Calculated properties

According to r²SCAN, Y$_{3}$Zn$_{4}$Al$_{2}$ intermetallic (C2/m) has a unscreened plasma energy of free electrons of 3.97 eV, a least unscreened plasma energy over polarisations of 3.73 eV, a lowest plasmon of 13.95 eV, a plasmonic quality −ε1/ε2 at 633 nm of 0.47, a sunlight absorbed by an opaque piece of 43 % and a daylight through a 10 nm film of 44 %. According to r²SCAN, Y$_{4}$IrSe$_{2}$S (Imma) has a unscreened plasma energy of free electrons of 2.90 eV, a least unscreened plasma energy over polarisations of 2.73 eV, a lowest plasmon of 15.98 eV, a sunlight absorbed by an opaque piece of 60 %, a daylight through a 10 nm film of 61 % and a width of hyperbolic range of 0.00 eV. According to r²SCAN, the calcium nickel indium silicide Ca$_{2}$Ni$_{4}$InSi$_{3}$ (P-4m2) has a unscreened plasma energy of free electrons of 4.64 eV, a least unscreened plasma energy over polarisations of 4.02 eV, a lowest plasmon of 14.87 eV, a plasmonic quality −ε1/ε2 at 633 nm of 0.52, a sunlight absorbed by an opaque piece of 36 % and a daylight through a 10 nm film of 35 %. According to r²SCAN, Ag4ZnGa (Pmm2) has a unscreened plasma energy of free electrons of 7.41 eV, a least unscreened plasma energy over polarisations of 6.72 eV, a lowest plasmon of 9.70 eV, a plasmonic quality −ε1/ε2 at 633 nm of 1.1, a sunlight absorbed by an opaque piece of 22 % and a daylight through a 10 nm film of 28 %. According to r²SCAN, HfRh5As (P4/mmm) has a unscreened plasma energy of free electrons of 4.72 eV, a least unscreened plasma energy over polarisations of 4.47 eV, a lowest plasmon of 19.39 eV, a sunlight absorbed by an opaque piece of 40 %, a daylight through a 10 nm film of 19 % and a width of hyperbolic range of 0.00 eV. At the r²SCAN level, ScRh$_{4}$CuGa$_{2}$ intermetallic (P4/mmm) shows a unscreened plasma energy of free electrons of 3.90 eV, a least unscreened plasma energy over polarisations of 3.55 eV, a lowest plasmon of 13.89 eV, a sunlight absorbed by an opaque piece of 46 %, a daylight through a 10 nm film of 20 % and a width of hyperbolic range of 0.00 eV. At the r²SCAN level, the calcium platinum gold silicide Ca$_{2}$Pt$_{3}$AuSi$_{4}$ (P-4m2) shows a unscreened plasma energy of free electrons of 5.03 eV, a least unscreened plasma energy over polarisations of 2.65 eV, a lowest plasmon of 17.27 eV, a plasmonic quality −ε1/ε2 at 633 nm of 0.84, a sunlight absorbed by an opaque piece of 34 % and a daylight through a 10 nm film of 39 %. According to r²SCAN, SrCo$_{2}$Ga$_{9}$ intermetallic (P6/mmm) has a unscreened plasma energy of free electrons of 3.40 eV, a least unscreened plasma energy over polarisations of 3.13 eV, a lowest plasmon of 14.18 eV, a sunlight absorbed by an opaque piece of 42 %, a daylight through a 10 nm film of 13 % and a width of hyperbolic range of 0.00 eV. According to r²SCAN, TiAuGa$_{2}$ intermetallic (P4/mmm) has a unscreened plasma energy of free electrons of 4.86 eV, a least unscreened plasma energy over polarisations of 4.69 eV, a lowest plasmon of 14.97 eV, a sunlight absorbed by an opaque piece of 46 %, a daylight through a 10 nm film of 23 % and a width of hyperbolic range of 0.00 eV. At the r²SCAN level, PtInTeO$_{6}$ (P4$_{2}$nm) shows a unscreened plasma energy of free electrons of 2.39 eV, a least unscreened plasma energy over polarisations of 0.97 eV, a sunlight absorbed by an opaque piece of 71 %, a daylight through a 10 nm film of 72 %, a width of hyperbolic range of 0.06 eV and a mean interband ε2 from 800 to 2500 nm of 6.8. At the r²SCAN level, TiPdCu intermetallic (Pnma) shows a unscreened plasma energy of free electrons of 3.39 eV, a least unscreened plasma energy over polarisations of 3.01 eV, a lowest plasmon of 11.98 eV, a sunlight absorbed by an opaque piece of 48 %, a daylight through a 10 nm film of 22 % and a width of hyperbolic range of 0.00 eV. At the r²SCAN level, Y3RhIr2InSn2 (Amm2) shows a unscreened plasma energy of free electrons of 3.42 eV, a least unscreened plasma energy over polarisations of 2.82 eV, a lowest plasmon of 14.44 eV, a sunlight absorbed by an opaque piece of 47 %, a daylight through a 10 nm film of 27 % and a width of hyperbolic range of 0.00 eV. At the r²SCAN level, Ta$_{5}$VFe$_{4}$ intermetallic (P4/mmm) shows a unscreened plasma energy of free electrons of 3.94 eV, a least unscreened plasma energy over polarisations of 2.73 eV, a lowest plasmon of 21.26 eV, a sunlight absorbed by an opaque piece of 41 %, a daylight through a 10 nm film of 18 % and a width of hyperbolic range of 0.00 eV. According to r²SCAN, the scandium indium oxide Sc$_{3}$InO (Cmcm) has a unscreened plasma energy of free electrons of 1.70 eV, a least unscreened plasma energy over polarisations of 1.42 eV, a lowest plasmon of 12.93 eV, a sunlight absorbed by an opaque piece of 49 %, a daylight through a 10 nm film of 26 % and a width of hyperbolic range of 0.00 eV. According to r²SCAN, the lanthanum ruthenium gallium germanide La$_{3}$RuGa$_{3}$Ge$_{2}$ (P-62m) has a unscreened plasma energy of free electrons of 2.50 eV, a least unscreened plasma energy over polarisations of 2.30 eV, a lowest plasmon of 13.89 eV, a sunlight absorbed by an opaque piece of 48 %, a daylight through a 10 nm film of 16 % and a width of hyperbolic range of 0.00 eV. According to r²SCAN, ScCuIn (P-62m) has a unscreened plasma energy of free electrons of 3.26 eV, a least unscreened plasma energy over polarisations of 1.51 eV, a lowest plasmon of 12.61 eV, a plasmonic quality −ε1/ε2 at 633 nm of 0.04, a sunlight absorbed by an opaque piece of 42 % and a daylight through a 10 nm film of 25 %.